Calculated properties

MACE-MPA-0 (machine-learned potential) gives a neutral Ca vacancy in Ca2AgZn4Ge3 (space group P-4m2) (30-atom cell, from the pure elements) a defect formation energy of 2.47 eV. DFT-PBEsol predicts that a neutral In vacancy (site 6 of 6) in In6P3As2Sb (space group P1) (36-atom cell, from the pure elements) has a defect formation energy of 2.39 eV. optB86b-vdW gives neutral interstitial Al in Ga2Al5P7 (space group Imm2) (28-atom cell, from the pure elements) (remark: doubtful: it includes the strain energy of another functional's geometry) a defect formation energy of 3.90 eV. DFT-PBEsol predicts that a neutral Si interstitial in CuRhSiS4 (space group Imma) (56-atom cell, from the pure elements) has a defect formation energy of 2.71 eV. PET-OMAD-S (machine-learned potential) gives a neutral Ti vacancy in TiTaPt2Al4 (space group Pmm2) (32-atom cell, from the pure elements) a defect formation energy of 1.44 eV. PET-OMat-S (machine-learned potential) gives a neutral W-on-Ir antisite (site 1 of 3) in W2Ru3Ir3 (space group Pm) (32-atom cell, from the pure elements) a defect formation energy of 1.22 eV. PET-OMat-S (machine-learned potential) gives a neutral Co-on-Sc antisite in ScZrCoGe2 (space group C2/m) (30-atom cell, from the pure elements) a defect formation energy of 2.80 eV. PET-MAD-S 1.6 (machine-learned potential) gives a neutral Ti-on-Mo antisite in Ti3MoAl2 (space group P-3m1) (54-atom cell, from the pure elements) a defect formation energy of 0.69 eV. DFT-r2SCAN predicts that a neutral Eu vacancy in EuZn (space group P4/mmm) (32-atom cell, Zn-rich) has a defect formation energy of 1.69 eV. DFT-r2SCAN predicts that neutral interstitial Na in Cs2NaAsBr6 (space group Fm-3m) (30-atom cell, from the pure elements) has a defect formation energy of -0.17 eV. N12 gives a neutral N-on-Al antisite (next to 4 C) in AlNbCN (space group P3m1) (36-atom cell, from the pure elements) (remark: doubtful: it includes the strain energy of another functional's geometry) a defect formation energy of 4.68 eV. DFT-HSE06 gives a neutral Zr vacancy in ZrAsS (space group C2/m) (30-atom cell, from the pure elements) (remark: doubtful: it includes the strain energy of another functional's geometry) a defect formation energy of 6.78 eV.